Simulation summary

## Σ9 (221)[1-10] symmetric tilt grain boundary in bcc Nb
DFT (r2SCAN) results
d_min(Nb-Nb): 2.50 Å